Calculated properties

rev-vdW-DF2 predicts that cyclo[C(CO)CHCHCHCH]* + * → cyclo[C(CO)CCHCHCH]* + H* over Pt(111) (remark: not checked against measurements) has a surface reaction energy ΔE, each adsorbate in its own cell of 0.65 eV.

RPBE//rev-vdW-DF2 predicts that the reaction cyclo[CCCH2CH2CCHCH2CH2]* + O* → cyclo[CCCH2CH2CCCH2CH2]* + OH* on Ir(100) (remark: not checked against measurements) has a surface reaction energy ΔE, each adsorbate in its own cell of -0.52 eV.

rev-vdW-DF2//r²SCAN+rVV10 predicts that the etch step COF2(g) → COF (on 1 P) + F (on 1 Ga) (COF2 breaking its C-F bond) on unpassivated GaP(110) surface (A = 1.25 nm² per surface cell) (remark: not checked against measurements) has an energy of reaction, separated reactants to product of -1.19 eV.

RPBE//rev-vdW-DF2 predicts that Al(C2H5)3I* + Cu* ⟶ Al(C2H5)2I* + Cu(C2H5)* on the mixed Al-Cu termination of the θ phase of CuAl2, (101) face (remark: this method puts whole depositions too far uphill; a bond is so stretched that an adsorbate may be little more than its pieces) has a surface reaction energy ΔE, each adsorbate in its own cell of -0.34 eV.

rev-vdW-DF2 gives the surface reaction SiICH3(a) → CH3(a) + SiI(a) on ZrSi2(021) terminated by Si (cell with c < a < b) (remark: not checked against measurements) a surface reaction energy ΔE, each adsorbate in its own cell of -0.57 eV.

RPBE//rev-vdW-DF2 predicts that cyclo[C(CHCH3)CH(O)CHCHCH]* + * → cyclo[C(CHCH2)CH(O)CHCHCH]* + H* over Rh(100) (remark: not checked against measurements) has a surface reaction energy ΔE, each adsorbate in its own cell of -0.16 eV.

r²SCAN on r²SCAN+rVV10 geometries gives the reaction Si-O + HCl → Si-Cl + H-O of one molecule with one Si-O bond in non-crystalline Hf2Si2O5N2 (at one 1.6 Å bond picked for a low transition state and for a low product, with the attacked Si bonded to 3 O and 1 N, and the leaving O to 1 Si and 1 Hf at an angle of 137° to the bond) (remark: the same calculation in r2SCAN+rVV10 missed its lab check on reaction energies; a learned potential made the glass; other bonds change too; the search is unsure in glasses with a metal; the attacked bond doesn't fully break) an energy of reaction from the separated gas molecule and glass, negative when energetically favored of 0.19 eV.

RPBE//rev-vdW-DF2 predicts that SiHCl3(ad) → SiHCl2(ad) + Cl(ad) on Ni/Si-terminated NiSi(111) precovered with 7.8 × 10¹⁴ Ni atoms/cm² (lateral cell area: 1.16 nm²) (remark: not checked against measurements; an adsorbed state may be short-lived; it may split as it lands) has a surface reaction energy ΔE, each adsorbate in its own cell of -1.04 eV.

RPBE//rev-vdW-DF2 gives the reaction cyclo[C(CH3)(SiH)CHCHCHCH]* → cyclo[C(CH3)(Si)CHCHCHCH]* + H* on Sc/Si-terminated ScSi(010) (axes c < a < b) (remark: not checked against measurements) a surface reaction energy ΔE, each adsorbate in its own cell of -0.20 eV.

RPBE//r²SCAN+rVV10 predicts that the reaction O-Zr(C5H5)(NMe2)2* + H2 → O-ZrH(C5H5)(NMe2)* + HNMe2 (co-reactant's ligand exchange; following O-H* + ZrCp(NMe2)3 → O-Zr(C5H5)(NMe2)2* + HNMe2; the grafted Zr is bonded to one O of the surface) on α-cristobalite SiO2(101) with a single-silanol density of 4.9 nm⁻² (lateral cell size 1.63 nm²) (remark: not checked against measurements; other bonds change too) has a reaction energy from separated reactants to separated products of -0.60 eV and a pre-desorption reaction energy E_rxn (vs. separated reactants) of 0.43 eV.

RPBE//r²SCAN+rVV10 gives the ligand transfer F* + TiCl4 → Cl* + TiFCl3, which hands Cl to a top Sc atom (originally bonded to 5 F; already with 2 Cl in place of as many F) on ScF3(100) surface at its five-coordinated site (A = 1.62 nm² per surface cell) (remark: not checked against measurements; other bonds change too) a reaction energy from the separated reactants to the separated products of -0.12 eV, an energy of the adsorbed product state with respect to the separated reactants of 0.26 eV and a product desorption energy of -0.38 eV.

rev-vdW-DF2 predicts that the reaction Ru(C2H5)Cp(CO)2* + O* → Ru(CH3CH)Cp(CO)2* + OH* on Ru(10-11) (remark: this method puts whole depositions too far uphill; an adsorbate's ring lies on the surface, and has nearly left its metal) has a surface reaction energy ΔE, each adsorbate in its own cell of -0.50 eV.

r²SCAN+rVV10//rev-vdW-DF2 predicts that the elementary step H2* → 2H* on Mo(321) in the presence of 3.0 (CH3)3CN* per nm² (lateral cell area: 1.67 nm²) (remark: not checked against measurements; the layer rearranges into a higher form than its reference, and a lower one may exist; an adsorbed state may be short-lived; it may split as it lands; the layer has a lower arrangement that the search missed; the search may have missed a lower arrangement of the layer) has a surface reaction energy ΔE, each adsorbate in its own cell of -1.69 eV.

HSE06-D3(BJ)//r²SCAN+rVV10 with a CCSD(T) cluster correction gives the reaction SnH3* + H* → SnH2* + H2(g) (elimination from an adsorbed fragment; the group's H leaves with the other site's H) at neighbouring atoms of two dimers in one row (Ge-SnH3 and Ge-H) on otherwise H-covered Ge(001)-2×1 (2.56 nm² cell) (remark: not checked against measurements) a ΔE to the non-interacting products (reaction energy) of 0.54 eV, a reaction energy ΔE before by-product desorption, products adsorbed of 0.46 eV and a desorption energy of the gaseous product of 0.08 eV.

r²SCAN+rVV10//rev-vdW-DF2 gives the reaction SiHCl3* → SiHCl2* + Cl* on Co/Si-terminated CoSi(100) precovered with 4.3 PF3 per nm² (1.17 nm² cell) (remark: not checked against measurements; an adsorbed state may be short-lived; the slab's lower magnetic state isn't used) a surface reaction energy ΔE, each adsorbate in its own cell of -0.59 eV.

r²SCAN+rVV10//rev-vdW-DF2 predicts that the elementary step CHCCHCC* → CHCCCC* + H* at the Al/Ru-terminated (110) surface of RuAl (remark: not checked against measurements; the slab's lower magnetic state isn't used) has a surface reaction energy ΔE, each adsorbate in its own cell of 0.62 eV.

RPBE//rev-vdW-DF2 gives the reaction TaH(NH2)Cp2* → Ta(NH2)Cp2* + H* on N-terminated ε-TaN(10-11) (remark: this method puts whole depositions too far uphill; an adsorbate's ring lies on the surface, and has nearly left its metal) a surface reaction energy ΔE, each adsorbate in its own cell of -0.98 eV.

r²SCAN+rVV10//rev-vdW-DF2 gives the reaction cyclo[C(CH3)CH2CH2CHCH]* → MeCpH* + H* on Hf/N-terminated HfN(100) (MeCpH: 1-methylcyclopentadiene) (remark: not checked against measurements) a surface reaction energy ΔE, each adsorbate in its own cell of -0.22 eV.

r²SCAN+rVV10//rev-vdW-DF2 predicts that SiI3CH3* → CH3* + SiI3* on hex. MoSi2(10-11) (Si-term.) (remark: not checked against measurements; the surface itself rearranges; an adsorbate has partly split) has a surface reaction energy ΔE, each adsorbate in its own cell of -1.06 eV.

r²SCAN+rVV10//rev-vdW-DF2 gives the reaction CH3OH* → CH3* + OH* on Al-terminated NiAl(100) (remark: not checked against measurements) a surface reaction energy ΔE, each adsorbate in its own cell of -2.42 eV.

optB88-vdW//rev-vdW-DF2 predicts that the reaction Al(CH3CH(CH2)CH3)* + H* → Al* + CH3CH(CH3)CH3* on Al-terminated D023-ZrAl3(110) (remark: this method puts whole depositions too far uphill) has a surface reaction energy ΔE, each adsorbate in its own cell of -0.15 eV.

r²SCAN on r²SCAN+rVV10 geometries gives the reaction B-N + HBr → B-Br + H-N of one molecule with one B-N bond in sp²-bonded a-BN (representative scissile bond of 1.48 Å, attacked B center 3-fold coordinated by N, departing N 3-fold by B, angled 105° and 108° from that bond) (remark: the same calculation in r2SCAN+rVV10 missed its lab check on reaction energies; the glass is a bond-switching model) an energy of reaction from the separated gas molecule and glass, negative when energetically favored of 2.70 eV.

RPBE//rev-vdW-DF2 gives CH2CH* → CH2C* + H*, Al/Cu-terminated η2-CuAl(001), axes b < c < a (remark: not checked against measurements) a surface reaction energy ΔE, each adsorbate in its own cell of 0.50 eV.

RPBE//r²SCAN+rVV10 gives the ligand transfer F* + AlCl(CH3)2 → Cl* + AlF(CH3)2, which hands Cl to a top Sn atom (originally bonded to 5 O and 1 F) on fluorinated rutile SnO2(110), with 9.3 F per nm² (1.29 nm² cell) (remark: not checked against measurements; other bonds change too; sensitive to the slab's thickness) a reaction energy from the separated reactants to the separated products of -0.29 eV.

rev-vdW-DF2//r²SCAN+rVV10 gives the reaction O-SiH2(NHtBu)* + H2O → O-SiH2(OH)* + tBuNH2 (co-reactant's ligand exchange; following O-H* + SiH2(NHtBu)2 → O-SiH2(NHtBu)* + tBuNH2; the grafted Si is bonded to two O of the surface) on hydroxylated monoclinic HfO2(-111), with 2.3 terminal OH and 2.3 bridging OH per nm² (1.31 nm² cell) (remark: not checked against measurements; other bonds change too) a reaction energy from separated reactants to separated products of -0.37 eV, a pre-desorption reaction energy, from separated reactants to adsorbed products of -1.05 eV and a desorption energy of the gaseous product of 0.68 eV.

RPBE//rev-vdW-DF2 predicts that the reaction Ni(C2H5)Cl* + H* → NiCl* + C2H6* on Al-terminated Ni2Al3(10-11) (remark: this method puts whole depositions too far uphill) has a surface reaction energy ΔE, each adsorbate in its own cell of -0.21 eV.

RPBE//rev-vdW-DF2 predicts that SiBrI3(ads) → SiI3(ads) + Br(ads) on Si-terminated Mo5Si3(110) (remark: not checked against measurements) has a surface reaction energy ΔE, each adsorbate in its own cell of -0.23 eV.

r²SCAN+rVV10 predicts that the etch step *Ga + *NH2 + HBr(g) → *Ga-Br + NH3(g) (HBr turning NH2 into NH3; once the site has reacted with 1 HBr) on GaN(10-10) passivated with a single OH on every outermost Ga and a single H on every outermost N (0.99 nm² slab model) (remark: not checked against measurements; other bonds change too) has a reaction energy from separated reactants to separated products of 0.15 eV and a rxn energy (sep. reactants → sep. products, best site found) of 0.07 eV.

r²SCAN+rVV10//rev-vdW-DF2 predicts that the reaction step from Zn(C2H5)2* and WCl5* to Zn(C2H5)2Cl* and WCl4* on the W(110) facet (remark: this method puts whole depositions too far uphill; a bond is so stretched that an adsorbate may be little more than its pieces) has a surface reaction energy ΔE, each adsorbate in its own cell of 0.99 eV.

RPBE//r²SCAN+rVV10 predicts that the etch step (*Si)2(*SiCl)GeCl + H(g) → (*Si)(*SiCl)GeHCl + *Si• (H• breaking the Ge-Si back bond, from the Ge side) on (2×1) Si0.5Ge0.5(100) with one chlorine atom chemisorbed on each atom of the surface dimers (pre-reaction Ge–Cl 2.16 Å, Ge–Si 2.40/2.41/2.46 Å at the reacting Ge, 2.41 Å bond cleaved, 1.22 nm² in-plane cell) (remark: not checked against measurements; one random arrangement of the alloy) has a relative energy of the product (separated reactants = 0) of -0.52 eV.

r²SCAN on r²SCAN+rVV10 geometries gives the reaction Na-O + NH3 → Na-NH2 + H-O of one molecule with one Na-O bond in amorphous Na2Si2O5 (mean over 3 typical bonds) (remark: the same calculation in r2SCAN+rVV10 missed its lab check on reaction energies; a learned potential made the glass; the search is unsure in glasses with a metal; many such bonds gave no path; at some sites the attacked bond doesn't fully break; at some sites it includes a lasting rearrangement of the glass) an energy of reaction from the separated gas molecule and glass, negative when energetically favored of 1.71 eV.

RPBE//rev-vdW-DF2 gives the reaction Si2H6* → 2 SiH3* on Si-terminated C54-TiSi2(111) precovered with 5.9 I per nm² (lateral cell area: 1.36 nm²) (remark: not checked against measurements; the surface itself rearranges; the layer has a lower arrangement that the search missed) a surface reaction energy ΔE, each adsorbate in its own cell of 0.31 eV.